DFT results

Q: What does HSE06 give for a regular As-As bond with added H and F near the interface of Al2O3 on As-terminated In0.5Ga0.5As(001) (1.2 Å into the In0.5Ga0.5As from interface 1, the upper As-terminated (001) face of In0.5Ga0.5As against Al2O3) (remark: one site in one model; includes a wider rearrangement of the stack; not checked against measurements)?
A: The energy of the passivation reaction with H$_{2}$ and F$_{2}$ molecules as atom reservoirs, Fermi level at the mid-gap of In$_{0.5}$Ga$_{0.5}$As, exothermic < 0 is -4.42 eV and the passivation reaction energy (negative if exothermic) from HF (Fermi level at mid-gap of In0.5Ga0.5As) is -1.52 eV.